Simulation summary

According to ωB97X, orthorhombic BeHgZnS3 (Imm2, no. 44) ((100) in-plane biaxial strain of +0.75%) has a calculated lowest direct band-gap energy E_dir of 7.091 eV.